First-principles data

Task: estimate the PBEsol result for GaB$_2$N$_3$ [No. 44] (+1.6% isotropic strain within the (001) plane).
Answer: d$_{max}$ from N to its first coordination shell 1.648 Å and strain perpendicular to the (001) plane -1.080 %

Task: estimate the r2SCAN result for InYN$_2$ [No. 11] (+3% isotropic strain within the (010) plane).
Answer: d$_{max}$ from N to its first coordination shell 2.586 Å and strain perpendicular to the (010) plane -2.044 %